crystal & system & method & remark & energy of the transition state with respect to the separated reactants [eV] & activation barrier from the adsorbed state [eV] & shift of the transition-state energy by the inhibitor, inhibited less uninhibited surface, each at its best site [eV] & reaction energy with the products still adsorbed, referenced to the separated reactants [eV] & ΔE, separated reactants → separated products [eV] \\
\hline
amorphous SiO$_{2}$ with 4.1×10¹⁴ OH/cm² & reaction Mo(CO)6 → Mo(CO)5* + CO at a full inhibitor layer of acetic acid (bound by AcOH + OH* → C2H3O2* + H2O; 3.4 per nm²), 1.45 nm² surface unit cell & ωB97M-V//r2SCAN+rVV10 & not checked against measurements; one patch of a glass that a learned potential made; the slab has a lower form & 0.57 & 1.32 & 0.36 & 0.17 & 0.41 \\